DFT results

CeAuBr<sub>6</sub> in C2/m by r2SCAN+rVV10 => computed least direct gap 0.29 eV, computed band gap with spin-orbit coupling 0.22 eV
Sc3Hf4TaN8 in R-3m by DFT-r2SCAN => reflectance (450 nm) 50 %, reflectance (550 nm) 86 %, reflectance (633 nm) 91 %, reflectance (650 nm) 91 %
Ti<sub>7</sub>Zn<sub>2</sub>In<sub>3</sub> in Fmmm by DFT-r2SCAN => electrons per atom (filled shells, Ti 3d) 3.0, band centre from the Fermi level (filled shells, Ti 3d) -1.39 eV, electrons per atom (filled shells, Zn 3d) 9.9, band centre from the Fermi level (filled shells, Zn 3d) -7.24 eV, electrons per atom (filled shells, In 5s) 1.2, band centre from the Fermi level (filled shells, In 5s) -6.34 eV
Sr<sub>3</sub>Ir<sub>2</sub>Ge<sub>4</sub> in C2/m by DFT-r2SCAN => colour CIELAB (L*) 70, colour CIELAB (a*) -2, colour CIELAB (b*) 2, colour CIELAB (C*) 2
Y(OH)<sub>2</sub>I in P2<sub>1</sub>/m by r2SCAN+rVV10 => gap slope with pressure 32.7 meV/GPa, computed gap slope with log volume -1.06 eV, computed least direct gap slope with log volume -1.06 eV, hydrostatic bulk modulus 32.6 GPa
BiSb<sub>2</sub> in C2/m by r2SCAN+rVV10 => field gradient Vzz (Bi) 9.94 ×10²¹ V/m², field gradient's asymmetry (Bi) 0.63, quadrupole coupling size (Bi) 101 MHz, highest NQR line (Bi) 16.3 MHz
ZrTaC in Pmmn by DFT-r2SCAN => electrons per atom (filled shells, Zr 4d) 3.0, band centre from the Fermi level (filled shells, Zr 4d) -1.95 eV, electrons per atom (filled shells, Ta 5d) 3.8, band centre from the Fermi level (filled shells, Ta 5d) -3.34 eV, electrons per atom (filled shells, C 2p) 3.3, band centre from the Fermi level (filled shells, C 2p) -4.40 eV
BiInWO6 in P-31c by DFT-r2SCAN => bulk over shear modulus 2.35, longitudinal sound speed 5.14 km/s, transverse sound speed 2.68 km/s, mean sound speed 3.00 km/s, Debye temperature 374 K, minimum lattice thermal conductivity 1.0 W/(m K)
FePd<sub>5</sub>As in P4/mmm by DFT-r2SCAN => shear modulus 66.9 GPa, Young's modulus 178 GPa, Poisson ratio 0.33, density 10.3 g/cm³, hydrostatic bulk modulus 172 GPa, universal anisotropy index 0.32
monoclinic Ba₂CeAg₅S₆ in C2/m by DFT-r2SCAN => band centre from the valence band top (filled shells, Ce 4f) -0.28 eV, electrons per atom (filled shells, S 3p) 5.0, band centre from the valence band top (filled shells, S 3p) -3.45 eV
Sb<sub>4</sub>O<sub>7</sub> in P-1 by DFT-r2SCAN => nearest neighbours (Sb–O) 1.94 Å
Nb<sub>2</sub>W<sub>4</sub>Si<sub>5</sub> in Ibam by DFT-r2SCAN => mean interband ε2 from 800 to 2500 nm 47